Simulation summary

NbMoSi in #189 by r2SCAN meta-GGA => electronic density of states near the Fermi level (within about 0.4 eV) 0.395 states/eV per atom
Pd9CuIn2 in #123, Cu_In^{0} defect, 24-atom cell by HISS => electronic density of states near the Fermi level (within about 0.4 eV) 0.552 states/eV per atom